First-principles data

Crystal  Space group  Case  Functional  Remark  Mean distance to the nearest neighbour [Å]  Shortest distance from C to its first shell of neighbours [Å]  Longest distance from C to its first shell of neighbours [Å]
Na₆CrFeSi₂C₂O₁₄  Pm  shear strain of +2.25% between the [010] and [100] directions  HSE06  not the ground state  1.693  1.262  1.290